La in place of Hf at the 180° domain wall on (010) in polar orthorhombic (Pca21) Hf0.5Zr0.5O2 (with the tetragonal pattern kept and the polar layers in register, cations ordered in planes that alternate along c, at -2% biaxial strain across the polar axis, charge -1, defect at (0, 0, 0) of the non-polar parent's cell, one defect per 53 Å² of wall, wall moving with oxygen staying in its cation tetrahedron) was studied in r²SCAN+rVV10 (remark: not checked against measurements; the wall slides freely from some places; uncorrected for its images' field, which can attract the wall), where its overall energy barrier for the domain wall to pass the defect, easier direction equals 0.520 eV and its overall energy barrier for the domain wall to pass the defect, harder direction equals 0.668 eV.